DFT results

| Crystal | Case | Method | Remark | Result |
|---|---|---|---|---|
| clean Si(111)-2×2 with adatoms | band of the rock of SiH3 bonded to Si (2 modes per cell) at the reacting site after the step Si2H6(g) → Si2H5* + H* (at an adatom and the nearest rest atom (bare Si and bare Si)), in-plane cell area of 1.5 nm² | rev-vdW-DF2 | the product may have lower forms | intensity-weighted harmonic frequency ΣI_iω_i/ΣI_i 488 1/cm |
| gas-phase ion-pair formation e⁻ + CH2=CMeCOOMe → CH3C(CH2)C(O)OCH2⁺ + H⁻ + e⁻ | parent molecule: methyl methacrylate | PBE0-D3(BJ)//ωB97X-D3(BJ) | not checked against measurements | 0 K thermochemical threshold energy 10.63 eV |
| methylated amorphous SiO2 with 2.8 × 10¹⁴ Si-CH3/cm² and 1.4 × 10¹⁴ OH/cm² (SiOCH model) | reaction WF6 → WF5* + F* (opening one of the surface's Si-O bonds), supercell area 1.45 nm², p_gas = 10 Pa | transition-state theory on ωB97M-V//r2SCAN+rVV10 | r2SCAN+rVV10 missed its lab check on sticking probabilities; one patch of a glass that a learned potential made; the product can fall back, so it assumes a further step that takes 1 s; the slab may have a lower form; with estimated vibrations | log10 of the net rate per site in s⁻¹ at 150 °C, ignoring competing reactions -15.3; log10 of the net rate per site in s⁻¹ at 250 °C, ignoring competing reactions -15.0; log10 of the net rate per site in s⁻¹ at 350 °C, ignoring competing reactions -14.8; log10 of the net rate per site in s⁻¹ at 450 °C, ignoring competing reactions -14.6 |
| gaseous OsO2F | name: fluorodioxoosmium | ωB97M-V//ωB97X-D3(BJ) | - | ground-state 2S + 1 value 2 |